First-principles data

| formula | symmetry | system | theory | remark | result |
|---|---|---|---|---|---|
| LiCd | P-6m2 | Mg substituting for Cd, 1 in 18 | DFT (PBE) | - | density of states N(E) averaged over approximately EF ± 0.4 eV 0.391 states/eV per atom |
| A15 trichromium silicide | - | - | DFT (r2SCAN) | - | density of states N(E) averaged over approximately EF ± 0.4 eV 0.663 states/eV per atom |
| Mn6FeCu | Pm-3 | hafnium substitutional on manganese, x_Hf = 16.7% | DFT (PBE) | - | density of states N(E) averaged over approximately EF ± 0.4 eV 1.334 states/eV per atom; spin polarization P close to the Fermi level 2.55 %; total magnetization of the cell 4.019 Bohr magnetons; maximum atom-resolved spin moment 1.245 Bohr magnetons |
| ZrTiN2 | P-6m2 | neutral zirconium monovacancy, 36-atom supercell | DFT (PBE) | - | density of states N(E) averaged over approximately EF ± 0.4 eV 0.311 states/eV per atom |
| Hf3ZrN4 | Pm-3m | - | DFT (PBE) | - | density of states N(E) averaged over approximately EF ± 0.4 eV 0.314 states/eV per atom; formation energy referenced to the Fm-3m phases of ZrN and HfN 0.369 meV/atom |
| CdI2-type platinum(IV) selenide | - | neutral selenium monovacancy, 27-atom supercell at -2% (0001) epitaxial strain | DFT (PBE) | - | density of states N(E) averaged over approximately EF ± 0.4 eV 0.305 states/eV per atom |
| SrSnPb2 | P4/mmm | - | WC | doubtful | density of states N(E) averaged over approximately EF ± 0.4 eV 0.456 states/eV per atom |
| Mg2InSn | Cmmm | - | DFT (PBEsol) | - | density of states N(E) averaged over approximately EF ± 0.4 eV 0.372 states/eV per atom; polycrystalline shear modulus in the Voigt-Reuss-Hill approximation 17.45 GPa; Hill Young's modulus EH 46.81 GPa; max. Γ phonon freq. (computed cell) 227.1 cm^-1; formation energy referenced to the Cmmm phases of In3Sn and Mg3Sn -80.54 meV/atom |
| SnSi4C3Ge2 | P3m1 | - | rev-vdW-DF2 | - | density of states N(E) averaged over approximately EF ± 0.4 eV 0.166 states/eV per atom |
| NbW2Mo | C2/m | neutral W vacancy, 32-atom cell | DFT (PBE) | - | density of states N(E) averaged over approximately EF ± 0.4 eV 0.612 states/eV per atom |
| Y2Sc2Si3 | P-6m2 | antimony substitutional on silicon (8-fold site), 1 out of 12 | r²SCAN+SOC | - | density of states N(E) averaged over approximately EF ± 0.4 eV 0.487 states/eV per atom |
| In3NPAs | P3m1 | - | DFT (r2SCAN) | - | density of states N(E) averaged over approximately EF ± 0.4 eV 0.084 states/eV per atom |
| Ga4B2P5Sb | P3m1 | - | DFT (r2SCAN) | - | density of states N(E) averaged over approximately EF ± 0.4 eV 0.090 states/eV per atom |
| In5GaAs6 | Amm2 | neutral indium monovacancy (next to 6 As and 2 In), 24-atom supercell | revPBE | - | density of states N(E) averaged over approximately EF ± 0.4 eV 0.318 states/eV per atom |
| InGaTe2 | R-3m | neutral gallium interstitial, 28-atom supercell | DFT (PBEsol) | - | density of states N(E) averaged over approximately EF ± 0.4 eV 0.410 states/eV per atom |
| TaNbN2 | Pmm2 | - | DFT (PBEsol) | - | density of states N(E) averaged over approximately EF ± 0.4 eV 0.093 states/eV per atom; polycrystalline shear modulus in the Voigt-Reuss-Hill approximation 243.3 GPa; Hill Young's modulus EH 593.0 GPa; Hill-averaged Poisson ratio 0.219 |